formula & case & functional & remark & energy change from the separated reactants to the separated products, at the energetically preferred site found [eV] \\
\hline
α-cristobalite SiO2(101) with single silanols (one OH per surface Si) at 4.9 per nm² & reaction Mg-O-H* + HfCl4 → Mg-O-HfCl3* + HCl (next cycle's ligand exchange; following O-H* + MgCp2 → O-Mg(C5H5)* + CpH and then O-Mg(C5H5)* + H2O → O-Mg(OH)* + CpH; the grafted Mg is bonded to two O and one OH of the surface), A = 1.63 nm² per surface cell & HSE06-D3(BJ)//r2SCAN+rVV10 & not checked against measurements; the reference surface relaxed to a lower form & -0.33 \\